{"formula": "Al3Pd2Sc3Si", "sg": "No. 189", "xc": "DFT-PBEsol", "density of states within about 0.2 eV of the Fermi level [states/eV per atom]": 0.430, "shear modulus (Hill average) [GPa]": 59.19, "Young's modulus (Hill average) [GPa]": 150.7, "elastic constant C11 [GPa]": 195.7, "elastic constant C12 [GPa]": 68.60, "elastic constant C13 [GPa]": 80.99}
{"formula": "Zn5SSe2Te2", "sg": "No. 119", "xc": "DFT (LDA)", "remark": "doubtful: it includes the strain energy of another functional's geometry", "formation energy [eV per atom]": -0.44}
{"formula": "ordered LaSi0.5Ge0.5", "sg": "No. 11", "xc": "HSE03", "calculated band gap [eV]": 0.00}
{"formula": "Hf4CN3", "sg": "P4/mmm", "case": "neutral N vacancy (site 1 of 2), 32-atom cell", "xc": "SCAN+rVV10", "density of states within about 0.4 eV of the Fermi level [states/eV per atom]": 0.293}
{"formula": "Ti2AlC MAX phase", "sg": "P63/mmc", "case": "Sn substituting for Al, 12.5% Sn", "xc": "HSEsol", "density of states within about 0.4 eV of the Fermi level [states/eV per atom]": 0.262}
{"formula": "Ni3PtY2Si4", "sg": "No. 115", "case": "Bi-for-Si substitution (Bi_Si) (site 1 of 3), 1 of 16 replaced", "xc": "DFT-r2SCAN", "density of states within about 0.4 eV of the Fermi level [states/eV per atom]": 0.454}
{"formula": "Nb3Ag2", "sg": "I4/mmm", "case": "(110) surface, 9.5 Å film", "xc": "r2SCAN+D3(BJ)", "work function [eV]": 4.48}
{"formula": "MoHfGe", "sg": "No. 157", "case": "Zr-for-Hf substitution (Zr_Hf), 1 of 9 replaced", "xc": "DFT-PBEsol", "density of states within about 0.4 eV of the Fermi level [states/eV per atom]": 0.877}
{"formula": "Mn3Cr2V4", "sg": "No. 164", "case": "(0001) face, 14.9 Å slab", "xc": "DFT-r2SCAN", "surface energy [J/m²]": 3.81}
{"formula": "Pt3BSi8P6", "sg": "No. 1", "case": "two solute atoms far from each other", "xc": "DFT-r2SCAN", "remark": "doubtful", "calculated widest gap near the Fermi level [eV]": 0.662}
{"formula": "WV4Zr", "sg": "No. 216", "xc": "LAK", "density of states within about 0.4 eV of the Fermi level [states/eV per atom]": 1.343}
{"formula": "AlCo3Hf2", "sg": "No. 194", "xc": "SG4", "density of states within about 0.4 eV of the Fermi level [states/eV per atom]": 0.898}
{"formula": "HfCu2S2Se", "sg": "No. 12", "case": "(001) face, 6.6 Å slab", "xc": "r2SCAN+rVV10", "remark": "doubtful: it includes the strain energy of another functional's geometry", "surface energy [J/m²]": 0.56}
{"formula": "RhBaRbF6", "sg": "No. 216", "xc": "DFT-r2SCAN", "formation energy [eV per atom]": -2.94}
{"formula": "Sn4MoRe3W4", "sg": "No. 38", "xc": "DFT-r2SCAN", "density [g/cm³]": 14.10, "mean distance to the nearest neighbour [Å]": 2.733, "lattice constant a [Å]": 4.469, "lattice constant b [Å]": 4.468, "lattice constant c [Å]": 22.00, "mean distance from Mo to its 13 nearest neighbours [Å]": 2.917}
{"formula": "MoNb7", "sg": "No. 139", "case": "(100) face, 11.5 Å slab", "xc": "MACE-MPA-0 (machine-learned potential)", "surface energy [J/m²]": 2.16}